monoclinic Ba5AcZn2Ta4O18 in P2/m, No. 10 was studied in DFT-r2SCAN, where its formation energy from the elements equals -3.10 eV per atom.
tetragonal K5AgO2S in P4/mmm, No. 123 was studied in DFT-HSE06, where its calculated Eg^dir equals 3.00 eV and its calculated band-gap energy (incl. SOC) equals 2.90 eV.
Within DFT-r2SCAN, monoclinic K2ZnZrSe3S in Pm, No. 6 is found to have a bulk modulus K of 39 GPa.
hexagonal Hf3Ta2Si3 in P6_3/mcm, No. 193 was studied in DFT-r2SCAN, where its volume per atom equals 17.3 Å³ per atom.
BaGaAsO in Cmcm was studied in r2SCAN+rVV10, where its volume per atom equals 20.9 Å³ per atom.
orthorhombic YTa3O9 in Pmc2_1, No. 26 was studied in DFT-r2SCAN, where its magnetic moment equals 0.00 μB/atom.
rhombohedral NaBiO3 (sodium metabismuthate) in R-3c, No. 167 was studied in DFT-r2SCAN, where its shear modulus G equals 24 GPa and its modulus of elasticity equals 64 GPa.
Within DFT-r2SCAN, monoclinic Hg3Ga2S6 in P2_1, No. 4 is found to have an electronic dielectric permittivity εel (r2SCAN meta-GGA) of 6.66.
Ru4Al3 in R-3 was studied in DFT-r2SCAN, where its shear modulus G equals 120 GPa and its modulus of elasticity equals 308 GPa.
monoclinic Be2Ge2AsP3 in C2, No. 5 was studied in DFT-r2SCAN, where its bulk modulus K equals 87 GPa.
Within DFT-r2SCAN, tetragonal Co8IrPt23 in P4/mmm, No. 123 is found to have a volume per atom of 14.3 Å³ per atom.
The (001) surface of CsIn9As8Te2 in I-4m2 was studied in DFT-r2SCAN, where its E_surf equals 0.26 J m-2.
Within DFT-r2SCAN, tetragonal FeNi5Ga2 in P4/mmm, No. 123 is found to have a bulk modulus K of 194 GPa.
Within DFT-r2SCAN, wurtzite-stannite copper cadmium germanium sulfide is found to have a magnetic moment of 0.00 μB/atom.
orthorhombic Ra2GeO4 in Pnma, No. 62 was studied in DFT-r2SCAN, where its mass per unit volume equals 7.70 g/cm³, its signed distance to the hull of all other phases (positive above) equals -74 meV per atom and its cohesive energy equals 5.22 eV per atom.
Within r2SCAN+rVV10, triclinic In13Ge2B2As15S64 in P1, No. 1 is found to have a formation energy from the elements of -0.28 eV per atom.